Simulation summary

Ga2B3P5 (Imm2), neutral Va(P) (next to 3 B), 30-atom cell / HSE06 / calculated gap between filled and empty levels 0.000 eV
HfZrS3Se (C2/m) / rVV10 / formation energy -1.60 eV per atom
TiMoSe3Te (P3m1), As substituting for Se (site 2 of 3), 1 in 12 / MACE-MPA-0 (machine-learned potential) (remark: doubtful: it includes the strain energy of another functional's geometry) / substitution energy 1.30 eV
Zn3SSe2 (P3m1) / HISS / calculated widest gap near the Fermi level 2.996 eV / calculated gap between filled and empty levels 2.996 eV
MgY2Rh3 (P-3m1), (10-10) surface, 4.0 Å film / PBEsol / calculated band gap 0.00 eV
eta-AuSn4 (Ccce), (010) surface, 11.8 Å film / vdW-DF-C09 (remark: doubtful: it includes the strain energy of another functional's geometry) / surface energy 0.67 J/m²
SrAg2Bi2 (P4/nmm), (1 0 0) facet, 7.1 Å film / LDA / work function 4.03 eV
MgBiO3 (R-3), neutral Li(i), 70-atom cell, from the pure elements / PBEsol / formation energy -2.02 eV
NbNiSi (P4/nmm) / MACE-MPA-0 (machine-learned potential) / bulk modulus 208 GPa
Hf3Zn3N (Fd-3m), Ta substituting for Hf, 1 in 12 / PBEsol / density of states within about 0.4 eV of the Fermi level 0.570 states/eV per atom
ZnSn4 (Ccce), (110) surface, 11.3 Å film / SG4 / work function 4.03 eV
SnTe3 (P4/nmm), (1 1 0) facet, 9.3 Å film / LDA / work function 4.63 eV
In3SeF7, Cl(F) (site 1 of 3) in a sheet, 1 in 21 / HISS / calculated widest gap near the Fermi level 5.147 eV / calculated gap between filled and empty levels 5.147 eV
Ta4NbW11 (P-4m2) / PBEsol / formation energy -0.09 eV per atom
ZnBi2F12, O(F) (site 2 of 6) in a sheet, 8.33% O / LDA (remark: doubtful) / ionization potential 9.58 eV
In8Bi4Se3S (C222) / r²SCAN+rVV10 (remark: doubtful: it includes the strain energy of another functional's geometry) / energy of mixing from In2BiSe and In2BiS in the I41/amd structure 1.462 meV/atom